Simulation summary

TiNi2Si in Fm-3m was studied in r²SCAN, where its DOS within ~0.2 eV of EF equals 0.578 states/eV per atom and its average band velocity magnitude at EF equals 3.216 10⁵ m/s.